Computed values

PbCu2MnCl6 in R-3 by r2SCAN+U shifted to the HSE06 gap → n(0) 1.94, electronic part of the relative permittivity (εel) 3.78, refractive index at 589 nm 2.00, birefringence in the long-wavelength limit 0.094, Δn(589 nm) 0.109, Abbe number (νd) 21
Rb4CrSe4 in P4_2/nmc by r2SCAN+rVV10 shifted to the HSE06 gap → n(0) 2.06, electronic part of the relative permittivity (εel) 4.23, refractive index at 589 nm 2.35, birefringence in the long-wavelength limit 0.050, Δn(589 nm) 0.000, photon energy at which the direct absorption coefficient reaches 1 μm⁻¹ 1.99 eV
Sr2SmCu2TaO8 in P4/mmm by r2SCAN shifted to the HSE06 gap → n(0) 2.22, electronic part of the relative permittivity (εel) 4.92, refractive index at 589 nm 2.36, birefringence in the long-wavelength limit 0.274, Δn(589 nm) 0.386, Abbe number (νd) 8.8
Sc2Ge2O7 in Fd-3m by r2SCAN shifted to the HSE06 gap → n(0) 1.99, electronic part of the relative permittivity (εel) 3.96, refractive index at 589 nm 2.02, Abbe number (νd) 44, photon energy at which the direct absorption coefficient reaches 1 μm⁻¹ 5.71 eV, computed onset–gap separation (E_onset − E_gap) 0.11 eV; vs experiment: Sc2Ge2O7 (C2/m): refractive index = 1.847
half-Heusler ScNiBi by r2SCAN shifted to the HSE06 gap → n(0) 4.30, electronic part of the relative permittivity (εel) 18.5, refractive index at 589 nm 4.82, photon energy at which the direct absorption coefficient reaches 1 μm⁻¹ 1.30 eV, computed onset–gap separation (E_onset − E_gap) 1.04 eV, photon energy at which the direct absorption coefficient reaches 10 μm⁻¹ 1.33 eV
RbHIF7 in P-1 by r2SCAN shifted to the HSE06 gap with spin–orbit coupling → n(0) 1.56, electronic part of the relative permittivity (εel) 2.42, refractive index at 589 nm 1.57, birefringence in the long-wavelength limit 0.082, Δn(589 nm) 0.086, Abbe number (νd) 43
γ′-V2O5 by r2SCAN shifted to the HSE06 gap → n(0) 2.24, electronic part of the relative permittivity (εel) 5.01, refractive index at 589 nm 2.37, birefringence in the long-wavelength limit 0.118, Δn(589 nm) 0.186, Abbe number (νd) 11; vs experiment: V2O5 (Pmmn): refractive index = 2.42, electronic permittivity = 4
LiCuNb2O6 in R3 by r2SCAN shifted to the HSE06 gap → n(0) 2.44, electronic part of the relative permittivity (εel) 5.97, refractive index at 589 nm 2.71, birefringence in the long-wavelength limit 0.168, Δn(589 nm) 0.243, photon energy at which the direct absorption coefficient reaches 1 μm⁻¹ 2.42 eV